{"formula": "Ga2AlN2As", "sg": "P3m1", "xc": "HSE06", "density of states within about 0.4 eV of the Fermi level [states/eV per atom]": 0.078}
{"formula": "Al4ZnAu", "sg": "I41/amd, #141", "case": "constrained to the NiZnAl4 lattice", "xc": "HSE06", "density of states within about 0.4 eV of the Fermi level [states/eV per atom]": 0.183}
{"formula": "LaInSiGe", "sg": "P3m1", "xc": "r2SCAN+SOC", "density of states within about 0.4 eV of the Fermi level [states/eV per atom]": 0.346}
{"formula": "PbGe3", "sg": "C2/m, #12", "xc": "PBEsol", "density of states within about 0.4 eV of the Fermi level [states/eV per atom]": 0.170, "shear modulus (Hill average) [GPa]": 25.88, "Young's modulus (Hill average) [GPa]": 66.41, "highest zone-centre vibration of the computed cell [cm⁻¹]": 263.6, "Poisson's ratio (Hill average)": 0.283, "longitudinal speed of sound in a polycrystal [km/s]": 3.618}
{"formula": "ordered Cd0.75Hg0.25SbAs", "sg": "R3m, #160", "case": "biaxially strained by +3% in the (0001) plane", "xc": "r2SCAN", "density of states within about 0.4 eV of the Fermi level [states/eV per atom]": 0.373, "mean in-plane stress, positive in tension [GPa]": 2.170}
{"formula": "ordered Ta2.5Nb0.5IrNi2", "sg": "I4/mmm, #139", "xc": "HISS", "density of states within about 0.4 eV of the Fermi level [states/eV per atom]": 0.647, "energy of mixing from Nb3IrNi2 and Ta3IrNi2 in the P4/mmm structure [meV/atom]": -4.035}
{"formula": "PbSn2GeSe8", "sg": "P2/m, #10", "case": "strained +1.5% in shear between [100] and [010]", "xc": "rVV10", "density of states within about 0.4 eV of the Fermi level [states/eV per atom]": 0.553, "energy relative to the unstrained cell [meV/atom]": 0.384, "shear stress [GPa]": 0.305}
{"formula": "AlYLa2N", "sg": "P4/mmm, #123", "xc": "LDA", "density of states within about 0.4 eV of the Fermi level [states/eV per atom]": 0.557, "shear modulus (Hill average) [GPa]": 50.09, "Young's modulus (Hill average) [GPa]": 124.7, "highest zone-centre vibration of the computed cell [cm⁻¹]": 383.7, "Poisson's ratio (Hill average)": 0.245, "longitudinal speed of sound in a polycrystal [km/s]": 5.074}
{"formula": "Cu2PdSn", "sg": "P4/mmm", "xc": "PBEsol", "density of states within about 0.4 eV of the Fermi level [states/eV per atom]": 0.390, "shear modulus (Hill average) [GPa]": 45.27, "Young's modulus (Hill average) [GPa]": 123.3, "highest zone-centre vibration of the computed cell [cm⁻¹]": 223.3, "energy of mixing from Pd3Sn and Cu3Sn in the Pm-3m structure [meV/atom]": -30.27, "Poisson's ratio (Hill average)": 0.362}
{"formula": "ordered Pd3In1.5Ga0.5Hf", "sg": "Cmmm, #65", "xc": "rev-vdW-DF2", "density of states within about 0.4 eV of the Fermi level [states/eV per atom]": 0.384}
{"formula": "Sn4Re", "sg": "Fmmm, #69", "case": "constrained to the MnSn4 lattice", "xc": "LDA+SOC", "density of states within about 0.4 eV of the Fermi level [states/eV per atom]": 0.469}
{"formula": "PbGeSi4", "sg": "P3m1, #156", "xc": "HSE06", "density of states within about 0.4 eV of the Fermi level [states/eV per atom]": 0.087, "shear modulus (Hill average) [GPa]": 45.21, "Young's modulus (Hill average) [GPa]": 112.3, "elastic constant C11 [GPa]": 133.9, "elastic constant C12 [GPa]": 46.72, "elastic constant C13 [GPa]": 33.23}